First-principles data

YRuRhSn (space group F-43m), (110) surface, 6.9 Å film | r2SCAN | surface energy: 1.48 J/m²
Al₂InAs₂Sb (space group #119), (100) slab, slab thickness = 10.6 Å | SevenNet-l3i5 (machine-learned potential) | surface energy: 0.51 J/m²
Pd₂IrLa₃Mg₃ (space group #189), (101̄0) slab, slab thickness = 19.4 Å | vdW-DF-C09 (remark: doubtful: it includes the strain energy of another functional's geometry) | surface energy: 1.33 J/m²
Bi₂AuPt (space group #166), (112̄0) slab, slab thickness = 8.0 Å | WC (remark: doubtful: it includes the strain energy of another functional's geometry) | surface energy: 0.75 J/m²
InPu (space group #123), (110) slab, slab thickness = 11.0 Å | LDA | surface energy: 1.19 J/m²
BaAg2Sb2 (space group P4/nmm), (110) surface, 4.8 Å film | HSE06 (remark: doubtful: it includes the strain energy of another functional's geometry) | surface energy: 0.57 J/m²
Ga₂Pt₂Rh (space group #164), (0001) slab, slab thickness = 10.4 Å | LDA (remark: doubtful: it includes the strain energy of another functional's geometry) | surface energy: 1.59 J/m²
Cu₂NiBa (space group #166), (112̄0) slab, slab thickness = 4.2 Å | r2SCAN | surface energy: 1.00 J/m²